We ran r²SCAN+rVV10//rev-vdW-DF2 on the bond scission of adsorbed CH3C(C)C(CH2)CH2 that gives CH3C(C)C(CH)CH2* and H* on ruthenium (10-15) (remark: the same calculation in rev-vdW-DF2 missed its lab check) and found that its reaction barrier measured from the adsorbed reactant is 1.09 eV.